Computed values

We ran r2SCAN+SOC on Cs substituting for Rb in RbKCuAs [P21/m] (1 in 8) (remark: doubtful: it includes the strain energy of another functional's geometry) and found that its substitution energy E_sub is 0.02 eV.